| Formula | Space group | System | Functional | Computed band gap [eV] |
|---|---|---|---|---|
| Sn6Te5Se | C2/m | - | B1WC | 0.20 |
| Ir2Si | I4/mmm, tetragonal | constrained to the Pt2Si lattice | HSE06 | 0.00 |
| CuV2Se4 | C2/m | - | PBEsol | 0.00 |
| Mg2Cd4Se5S | P1, triclinic | constrained to the Mg2Hg4Se5S lattice | TASK | 2.72 |